Calculated properties

TiMn4Mo5 (P4/mmm, tetragonal); r²SCAN (remark: doubtful); C13 125.6 GPa; C33 191.6 GPa; C44 54.00 GPa; maximum spin magnetic moment on a single atom 2.753 μ_B; Poisson's ratio (Voigt–Reuss–Hill average) 0.359; isotropic aggregate VP 5.024 km s⁻¹